PET-OMat-S (machine-learned potential) run on rhombohedral Ga3IrZr2 (No. 166) finished: Hill-averaged shear modulus G_H = 71.09 GPa, Young's modulus (Voigt–Reuss–Hill average) = 181.9 GPa, elastic stiffness coefficient c11 = 216.9 GPa, elastic stiffness coefficient c12 = 95.11 GPa, elastic stiffness coefficient c13 = 90.27 GPa, elastic stiffness coefficient c33 = 251.1 GPa
HSE06 run on tetragonal SnAlAuSe4 (No. 82) finished: ρ = 5.779 g/cc, avg. NN distance r_NN = 2.460 Å, lattice parameter a = 5.897 Å, unit cell dimension c = 10.88 Å, average of the 4 shortest interatomic distances from the Sn site = 2.555 Å
r²SCAN run on InAl4As4Sb (R3m), -1% biaxial strain in the (0001) plane (remark: doubtful) finished: conduction-band effective mass = 0.34 m₀
HSE06 run on orthorhombic Cd3PbSeTe3 (No. 25) (remark: doubtful) finished: orientationally averaged effective hole mass (harmonic average) = 0.889 m₀
HSE06 run on tetragonal TiHfN2H2 (No. 99) finished: near-Fermi-level density of states (DOS, window half-width ≈ 0.2 eV) = 0.037 states/eV per atom
PBEsol run on Fe4Sn5Si3 (C2) (remark: doubtful: the average over energy may be far from the value at the Fermi level itself, and can even change the other way) finished: near-Fermi-level density of states (DOS, window half-width ≈ 0.4 eV) = 0.471 states/eV per atom
r2SCAN+rVV10 run on rhombohedral Al2B3N3As2 (No. 160) finished: formation energy from the elements = -0.35 eV/atom
r²SCAN run on orthorhombic Ti2MoNbO8 (No. 21), -1.5% biaxial strain in the (001) plane (remark: doubtful: the average over energy may be far from the value at the Fermi level itself, and can even change the other way) finished: near-Fermi-level density of states (DOS, window half-width ≈ 0.4 eV) = 0.231 states/eV per atom
HSE06+D3 run on trigonal Bi4As2Se3 (No. 164), +1.5% uniaxial strain along [1-100] finished: computed min. direct gap = 0.707 eV, energy relative to the unstrained structure = 1.564 meV per atom, uniaxial stress (+ tensile, − compressive) = 1.213 GPa
optB88-vdW run on trigonal Mg6Cd2S5Te3 (No. 156), -0.5% biaxial strain in the (0001) plane finished: computed energy gap = 0.62 eV
r²SCAN run on rhombohedral Sc3C2 (No. 166), at 15 GPa finished: lattice parameter a = 3.245 Å, unit cell dimension c = 23.88 Å, ρ = 3.634 g/cc, avg. NN distance r_NN = 2.186 Å, minimum distance from C to its nearest neighbors = 2.146 Å, maximum first-shell C–neighbour separation r_max = 2.347 Å
r2SCAN+D3(BJ) run on monoclinic Y3LaSi4 (No. 6), Amm2 order with 39% unlike pairs finished: V/N = 22.4 Å³ per atom
PBEsol run on tetragonal SnAl4SiTe2 (No. 82), on the lattice of Al4SnSiSe2 (remark: doubtful) finished: orientationally averaged effective hole mass (harmonic average) = 0.241 m₀
PBEsol+D3 run on orthorhombic S (No. 67) finished: orientationally averaged effective hole mass (harmonic average) = 0.839 m₀
PET-OMAD-S (machine-learned potential) run on Ir5InAl4 (P4/mmm) finished: Hill-averaged shear modulus G_H = 92.04 GPa, Young's modulus (Voigt–Reuss–Hill average) = 241.2 GPa, elastic stiffness coefficient c11 = 354.7 GPa, elastic stiffness coefficient c12 = 130.7 GPa, elastic stiffness coefficient c13 = 169.7 GPa, elastic stiffness coefficient c33 = 266.3 GPa
PBEsol run on trigonal GaIn2La3 (No. 164) finished: lowest zone-center optical phonon frequency (negative if imaginary) = 59.69 cm-1